Computed values

| Crystal | Space group | System | Theory | Remark | Result |
|---|---|---|---|---|---|
| bismuth tungstate (Bi2WO6) | Aea2 | pressure: 4 GPa | HSE06 | - | calculated lowest direct bandgap 2.982 eV |
| ordered CdS0.8Se0.2 | R3m | - | SevenNet-l3i5 (machine-learned potential) | - | formation enthalpy -0.6 eV per atom |
| RbCdInF6 | P312 | - | PBEsol0+SOC | - | calculated bandgap 7.2 eV |
| SrScCuTe3 | P21/m | - | rVV10 | doubtful: it includes the strain energy of another functional's geometry | formation enthalpy -1.1 eV per atom |